Calculated properties

- ordered Hf0.5Zr0.5Ni (space group Amm2): HSE06 (remark: doubtful: it includes the strain energy of another functional's geometry) heat of formation -0.46 eV per atom
- CaScTaIr2 (space group I-4m2): HSE06 heat of formation -0.69 eV per atom
- fluorite-type CoSi2, (110) biaxial strain, ε_∥ = +3%, ε_⊥ = 0: PBEsol electron-phonon coupling constant λ 0.439, electron mean free path at 300 K 8.688 nm
- Rb4I3BrF4 (space group Amm2): HSE06 computed smallest valence-to-conduction band gap at the same k-point 2.833 eV
- CoCu7 (space group Fmmm): LDA average DOS within approximately ±0.4 eV of the Fermi level 0.645 states/eV per atom, maximum local spin moment 1.249 μB
- BaSr2I6 (space group R-3m): rVV10 computed smallest valence-to-conduction band gap at the same k-point 3.419 eV
- Mg3Sc3Cu2 (space group P-62m): MS-PBEl volume per atom 20.6 Å3/atom
- Hf3S3SeTe2 (space group P31m): optB88-vdW computed smallest valence-to-conduction band gap at the same k-point 1.037 eV
- Cd2SiGePSbAs2 (space group P1): PBEsol volume per atom 24.9 Å3/atom
- TiTaWMo (space group Pm): TM (remark: doubtful: it includes the strain energy of another functional's geometry) heat of formation -0.05 eV per atom
- HgGa2SnAs4 (space group I-42m): PBEsol (remark: doubtful) κ_ph(300 K) perpendicular to the c axis 5.145 W/m-K
- ZrCuGeSi (space group P4/nmm): HSE06 volume per atom 16.0 Å3/atom